Simulation summary

Within r2SCAN shifted to the HSE06 gap, tetragonal KCuO in I4/mmm is found to have a n(0) of 1.88, a high-frequency dielectric constant of 3.52, an index of refraction at 589 nm of 1.97, an optical anisotropy Δn in the long-wavelength limit of 0.124, a birefringence at a wavelength of 589 nm of 0.165 and an Abbe number Vd of 12.